DFT results

Task: estimate the DFT (r2SCAN) result for Sr3Si5 (P-62m, #189).
Answer: 300 K lattice-scattering resistivity in the basal plane 86.40 μΩ·cm, 300 K lattice-scattering resistivity along c 78.84 μΩ·cm, λep 0.429 and 300 K electron mean free path 5.028 nm